Computed values

At the DFT-r2SCAN level, Ti2Ta3Ru (space group P63/mmc) shows a plasma frequency of 2.88 eV, a rms Fermi velocity of 3.66 ×10⁵ m/s, a resistivity times mean free path of 23.6 ×10⁻¹⁶ Ω m², a lowest plasma frequency of 1.81 eV, a highest plasma frequency of 3.29 eV and a resistivity times mean free path along best axis of 18.9 ×10⁻¹⁶ Ω m².
According to DFT-HSE06, K2CaSnSe4 (space group I-42m) has a theoretical band gap of 2.88 eV.
According to DFT-r2SCAN, Sb-121 Moessbauer spectrometry of Hf3Ni3Sb4 (space group I-43d) has an isomer shift against InSb (Sb) of 1.86 mm/s, a quadrupole coupling (Sb) of 4.69 mm/s, a field gradient Vzz (Sb) of -10.7 ×10²¹ V/m² and a field gradient's asymmetry (Sb) of 0.00.
According to DFT-r2SCAN, LaNiSn (space group Pnma) has a plasma frequency of 2.64 eV, a rms Fermi velocity of 3.00 ×10⁵ m/s, a resistivity times mean free path of 23.0 ×10⁻¹⁶ Ω m², a lowest plasma frequency of 2.18 eV, a highest plasma frequency of 2.85 eV and a resistivity times mean free path along best axis of 18.8 ×10⁻¹⁶ Ω m².
At the DFT-r2SCAN level, Ba3Sr2CaO6 (space group C2/m) shows a volume of 18.6 Å³ per atom.
According to r2SCAN+U, MnGa2O4 (space group Fd-3m) has a largest spin moment within a sphere of 4.05 μB. In the lab, it shows an ordered moment of 3.6 μB (spinel, for Mn, Mn2+ on tetrahedral A sites, neutron diffraction).
At the DFT-r2SCAN level, Na5MoO4N (space group Cmcm) shows an electron mass (along c) of 2.1 m_e, an electron mass (along a) of 3.0 m_e and an electron mass (along b) of 18 m_e.
According to DFT-HSE06, Na2CdUTe4 (space group P2/m) has a theoretical least direct gap of 1.58 eV.